First-principles data

Within B3LYP-D4/C-PCM with 12 explicit outer waters, aqueous [VO(C2O4)(OH)(H2O)2] (octahedral, singlet, ligand bound by 2 carboxyl O; ligand, in any protonation state: oxalate) is found to have an average bond distance between V and the carboxyl O of the ligand of 1.975 Å, a mean V=O distance of 1.580 Å, a mean bond length ⟨V–OH⟩ of 1.759 Å, a mean V–O(H2O) bond length of 2.144 Å, a number of hydrogen bonds accepted from the solute by outer-shell water molecules of 5 and a number of HOH···solute hydrogen bonds from the outer waters of 4.